| crystal | space group | case | functional | result |
|---|---|---|---|---|
| strontium trisulfide | #113 | - | GGA-PBEsol | static k value 14 |
| C7Hf8NZr2 | #6 | middle pair | r²SCAN | average DOS within approximately ±0.4 eV of the Fermi level 0.287 states/eV per atom |